DFT results

Q: What does r²SCAN on r²SCAN+rVV10 geometries give for an unsupported (10-10) nanosheet of 6 cation layers taken from the wurtzite polymorph of AlN (P6_3mc) (3×2 cell, bare, doped with 1 Lu for Al per 92 Å² cell, dopants in the second cation layer) (remark: not checked against measurements)?
A: The solution energy (taking up rock-salt LuN and giving off wurtzite AlN) is 1.418 eV per Lu and the doping-induced shift of the dopant-side vacuum level relative to the far-side vacuum level is -0.20 eV.

Task: estimate the r²SCAN on r²SCAN+rVV10 geometries result for a free-standing (001) film of 6 cation layers cut from polar orthorhombic (Pca21) ZrO2 (polar axis c, 1×2 cell, with 2 × (OH⁻ added on the positive face and H⁺ added on the negative face), doped with 2 Lu for Zr and 1 O vacancy per 53 Å² cell, dopants in the outermost cation layer at the polarization's negative face) (remark: not checked against measurements).
Answer: solution energy of Lu taking up bixbyite Lu2O3 and giving off monoclinic ZrO2 -0.162 eV per Lu